First-principles data

## Ni9O10 (P-1), (10-3) surface
RPBE results
E_ads(H) from RPBE: -0.64 eV
*CH₃ adsorption energy ΔE from RPBE: 1.12 eV
RPBE-calculated ΔE_ads(H) − ΔE_ads(CH₃): -1.76 eV

## TiCuAl(100) surface (Amm2)
RPBE results
E_ads(H) from RPBE: -0.49 eV

## BaTa₂O₆(101̄1) surface (P3̄1m)
RPBE results
E_ads(H) from RPBE: 1.39 eV

## Er3Mn2Co7 (R-3m), (0001) surface
RPBE results
E_ads(H) from RPBE: -0.54 eV
E_ads(S) from RPBE: -2.823 eV
RPBE adsorption energy difference E_ads(H) − E_ads(S): 2.29 eV

## PtBiSb(100) surface (P2₁3)
RPBE results
E_ads(H) from RPBE: 0.13 eV
*OH adsorption energy ΔE from RPBE: 0.45 eV
RPBE-calculated ΔE_ads(H) − ΔE_ads(OH): -0.32 eV

## Zr₅BN₄ (I4/m)
RPBE results
E_ads(H) from RPBE: -0.199 eV

## GdCo₃B₂(101̄1) surface (P6/mmm)
RPBE results
E_ads(H) from RPBE: -0.885 eV
*CO adsorption energy ΔE from RPBE: -2.08 eV
RPBE-calculated ΔE_ads(H) − ΔE_ads(CO): 1.19 eV

## Chevrel-phase Mo₃Te₄(101̄1) surface
RPBE results
E_ads(H) from RPBE: 0.17 eV
*OH adsorption energy ΔE from RPBE: 0.317 eV
RPBE-calculated ΔE_ads(H) − ΔE_ads(OH): -0.14 eV

## Ca₅Zn₃(001) surface (I4/mcm)
RPBE results
E_ads(H) from RPBE: -0.42 eV

## Zr₂TaSi₂(001) surface (P4/mbm), slab: large
RPBE results
E_ads(H) from RPBE: -1.01 eV
*OH adsorption energy ΔE from RPBE: -2.297 eV
RPBE-calculated ΔE_ads(H) − ΔE_ads(OH): 1.28 eV

## ScFe₄Si₂(110) surface (Pnnm)
RPBE results
E_ads(H) from RPBE: -0.60 eV
E_ads(S) from RPBE: -2.31 eV
RPBE adsorption energy difference E_ads(H) − E_ads(S): 1.72 eV

## Zr2PdSb3 (P-4m2), (001) surface
RPBE results
E_ads(H) from RPBE: 0.07 eV
E_ads(S) from RPBE: -0.65 eV
RPBE adsorption energy difference E_ads(H) − E_ads(S): 0.72 eV

## Fe₂CoB₂(201) surface (P4/mbm)
RPBE results
E_ads(H) from RPBE: -0.34 eV
E_ads(Cl) from RPBE: -0.74 eV
RPBE adsorption energy difference E_ads(H) − E_ads(Cl): 0.40 eV

## Co3AgN (Pm-3m), (100) surface
RPBE results
E_ads(H) from RPBE: -0.25 eV
E_ads(N) from RPBE: -0.19 eV
RPBE adsorption energy difference E_ads(H) − E_ads(N): -0.056 eV

## Zr₃AlN(130) surface (Cmcm)
RPBE results
E_ads(H) from RPBE: -1.07 eV

## Hf5NiSn3 (P63/mcm), (10-10) surface
RPBE results
E_ads(H) from RPBE: -0.99 eV
E_ads(S) from RPBE: -2.584 eV
RPBE adsorption energy difference E_ads(H) − E_ads(S): 1.59 eV

## L12 Ag₃Au(111) surface
RPBE results
E_ads(H) from RPBE: 0.344 eV
*CO adsorption energy ΔE from RPBE: -0.02 eV
RPBE-calculated ΔE_ads(H) − ΔE_ads(CO): 0.36 eV

## Ag₂SnTe₂S(100) surface (Cmc2₁)
RPBE results
E_ads(H) from RPBE: 0.63 eV

## Li₁₂Ag₆In (R3̄)
RPBE results
E_ads(H) from RPBE: -0.30 eV
*OH adsorption energy ΔE from RPBE: -1.85 eV
RPBE-calculated ΔE_ads(H) − ΔE_ads(OH): 1.55 eV

## Tb2Rh3Sn5 (Cmc21), (010) surface
RPBE results
E_ads(H) from RPBE: -0.10 eV
*CO adsorption energy ΔE from RPBE: -1.249 eV
RPBE-calculated ΔE_ads(H) − ΔE_ads(CO): 1.15 eV

## TiTaN(011̄1) surface (P3m1)
RPBE results
E_ads(H) from RPBE: -1.11 eV
*OH adsorption energy ΔE from RPBE: -1.778 eV
RPBE-calculated ΔE_ads(H) − ΔE_ads(OH): 0.67 eV

## ErCuSb2 (P4/nmm), (102) surface
RPBE results
E_ads(H) from RPBE: -0.02 eV

## UCuSb₂(101̄) surface (P2₁/m)
RPBE results
E_ads(H) from RPBE: -0.71 eV
*OH adsorption energy ΔE from RPBE: -1.50 eV
RPBE-calculated ΔE_ads(H) − ΔE_ads(OH): 0.79 eV

## Ba₂SiTe₄(101̄) surface (P2₁/m)
RPBE results
E_ads(H) from RPBE: 1.39 eV

## TiCoPt₂(111) surface (P4/mmm)
RPBE results
E_ads(H) from RPBE: -0.49 eV
E_ads(S) from RPBE: -1.91 eV
RPBE adsorption energy difference E_ads(H) − E_ads(S): 1.42 eV

## NiIrGe₂ (P2₁/m), slab: large
RPBE results
E_ads(H) from RPBE: -0.18 eV
E_ads(S) from RPBE: -0.683 eV
RPBE adsorption energy difference E_ads(H) − E_ads(S): 0.50 eV

## Hf₅Zn₃(001) surface (P4/mmm)
RPBE results
E_ads(H) from RPBE: -0.63 eV

## LaNi₄Cu(101̄0) surface (P6̄m2)
RPBE results
E_ads(H) from RPBE: -0.73 eV
E_ads(S) from RPBE: -2.68 eV
RPBE adsorption energy difference E_ads(H) − E_ads(S): 1.95 eV

## Ba₃O(101̄1) surface (R3̄)
RPBE results
E_ads(H) from RPBE: -0.55 eV

## Hf₂InB(0001) surface (P6₃/mmc)
RPBE results
E_ads(H) from RPBE: -1.20 eV

## MnNi₄Al₃(011̄8) surface (R3̄m)
RPBE results
E_ads(H) from RPBE: -0.51 eV
E_ads(S) from RPBE: -1.99 eV
RPBE adsorption energy difference E_ads(H) − E_ads(S): 1.48 eV

## ReGaGe(110) surface (P4/nmm), slab: large
RPBE results
E_ads(H) from RPBE: -0.696 eV